According to harmonic transition-state theory on RPBE//rev-vdW-DF2, *CH₃OH → *CH₃O + *H over Ru(101̄1) has a log10 of the forward rate constant in s⁻¹ (200 °C) of 7.0, a log10 of the forward rate constant in s⁻¹ (300 °C) of 8.0, a log10 of the forward rate constant in s⁻¹ (400 °C) of 8.7, a log10 of the backward rate constant in s⁻¹ (300 °C, per site at unit coverages) of 1.7 and a log10 of the reaction probability per collision from the gas (300 °C) of -6.5.
According to harmonic transition-state theory on r²SCAN+rVV10//rev-vdW-DF2, the reaction Mo(CH2CHCH2)4* + O* → Mo(CH2CHCH2)3(CH2CHCH)* + OH* on Mo(110) (remark: the same calculation in rev-vdW-DF2 missed its lab check on barriers) has a log10 of the forward rate constant in s⁻¹ (200 °C, per site at unit coverages) of -2.5, a log10 of the forward rate constant in s⁻¹ (300 °C, per site at unit coverages) of 0.0, a log10 of the forward rate constant in s⁻¹ (400 °C, per site at unit coverages) of 1.8 and a log10 of the backward rate constant in s⁻¹ (300 °C, per site at unit coverages) of -30.0.
At the harmonic transition-state theory on r²SCAN+rVV10//rev-vdW-DF2 level, the splitting of surface-bound PO into adsorbed oxygen and phosphorus atoms on Rh(111) (remark: the same calculation in rev-vdW-DF2 missed its lab check on barriers; the slab's lower magnetic state isn't used) shows a log10 of the forward rate constant in s⁻¹ (200 °C) of -2.9, a log10 of the forward rate constant in s⁻¹ (300 °C) of -0.2, a log10 of the forward rate constant in s⁻¹ (400 °C) of 1.7 and a log10 of the backward rate constant in s⁻¹ (300 °C, per site at unit coverages) of 1.8.
According to harmonic transition-state theory on rev-vdW-DF2, ring cleavage of surface-bound cyclo[CCHCHCHCH] to give the open-chain species CHCHCHCHC* on Ni(111) (remark: this method missed its lab check on barriers) has a log10 of the forward rate constant in s⁻¹ (200 °C) of 7.0, a log10 of the forward rate constant in s⁻¹ (300 °C) of 8.0, a log10 of the forward rate constant in s⁻¹ (400 °C) of 8.7 and a log10 of the backward rate constant in s⁻¹ (300 °C) of 5.7.
At the harmonic transition-state theory on RPBE//rev-vdW-DF2 level, the reaction COOH* → CO2* + H* on Ir(211) shows a log10 of the forward rate constant in s⁻¹ (200 °C) of 3.7, a log10 of the forward rate constant in s⁻¹ (300 °C) of 5.4, a log10 of the forward rate constant in s⁻¹ (400 °C) of 6.6 and a log10 of the backward rate constant in s⁻¹ (300 °C, per site at unit coverages) of 3.6.
According to harmonic transition-state theory on RPBE//rev-vdW-DF2, the conversion of acac* and O* into CH₃C(O)CHC(CH₂)O* and OH* over Cu(111) (acac: acetylacetonate) (remark: a lower minimum lies just before the saddle) has a log10 of the forward rate constant in s⁻¹ (200 °C, per site at unit coverages) of 5.3, a log10 of the forward rate constant in s⁻¹ (300 °C, per site at unit coverages) of 6.4 and a log10 of the forward rate constant in s⁻¹ (400 °C, per site at unit coverages) of 7.1.
At the harmonic transition-state theory on r²SCAN+rVV10//rev-vdW-DF2 level, the CHNH₂* ⟶ CNH₂* + H* dissociation on the mixed Ru/Si-terminated (110) facet of RuSi (CsCl type) (remark: the same calculation in rev-vdW-DF2 missed its lab check on barriers) shows a log10 of the forward rate constant in s⁻¹ (200 °C) of 9.0, a log10 of the forward rate constant in s⁻¹ (300 °C) of 9.5, a log10 of the forward rate constant in s⁻¹ (400 °C) of 9.8 and a log10 of the backward rate constant in s⁻¹ (300 °C, per site at unit coverages) of 9.2.